{"formula": "amorphous NbN with one Nb atom replaced by In", "case": "site-averaged", "xc": "r2SCAN meta-GGA", "remark": "not checked against measurements; a learned potential made the glass; some hops differ from the host atom's; some hops end in hardly any well; sites were chosen for an easy hop of the host's atom", "activation energy of the vacancy hop relative to Nb's own (barrier difference less binding) [eV]": -1.47}